HSE06 on r2SCAN geometries gives an O atom (bonded to 1 Ga and 3 Zn; 2.73 Å from the defect) at interstitial H (charge -1; as H on metal; nearest metals Ga at 1.7 Å, Zn at 1.8 Å, Ga at 2.5 Å, In at 2.9 Å and In at 3.2 Å) in amorphous InGaZnO₄ generated with a cooling rate of 3 K/ps (remark: such values missed their lab check; a learned potential made the glass; usually not the lowest form at this charge) a NQCC C_Q for ¹⁷O of -3.38 MHz.
HSE06 on r2SCAN geometries gives an O atom (bonded to 1 Ga and 2 Zn; to 1 Ga and 3 Zn without the defect; 3.26 Å from the defect) at an O vacancy (charge +2; the missing O was bonded to 1 In, 1 Ga and 2 Zn; nearest metals Zn at 2.3 Å, Zn at 2.3 Å, Ga at 2.9 Å, Ga at 3.2 Å and In at 3.7 Å) in non-crystalline In–Ga–Zn oxide with [In]:[Ga]:[Zn] = 4:2:3 (remark: such values missed their lab check; a learned potential made the glass; includes a lasting rearrangement of the glass) a NQCC C_Q for ¹⁷O of 5.39 MHz.